Calculated properties

[r2SCAN, of the electrons alone] trigonal CoNaSe₂ (P3̄m1, trigonal): refractive index = 3.460, birefringence = 1.190
[r2SCAN+rVV10] tetragonal BiGaTe₄Tl₂ (I4̄2m, tetragonal): volume = 32.9 Å³ per atom
[hybrid DFT (HSE06)] Cs2IBrF2 (I4mm): computed least direct gap = 3.34 eV
[DFT (r2SCAN)] rhombohedral Ba₂BiNbO₆ (R3̄, rhombohedral): density-of-states mass of the electrons = 1.39 mₑ, electron mass in the lightest direction = 0.61 mₑ, electron mass in the heaviest direction = 0.64 mₑ, electrons' distance to the next band at their edge = 0.36 eV, density-of-states mass of the holes = 0.73 mₑ, hole mass in the lightest direction = 0.39 mₑ